Simulation summary

crystal	symmetry	method	result
FeTe3O7Br	P21/c	r2SCAN+U	nearest neighbours (Fe–O) 1.86 Å; nearest neighbours (Te–O) 1.87 Å; nearest neighbours (Te–Br) 3.16 Å
Y2Rh2Si3	Cmcm	r²SCAN	nearest neighbours (Si–Si) 2.36 Å; nearest neighbours (Rh–Si) 2.42 Å; nearest neighbours (Y–Si) 2.90 Å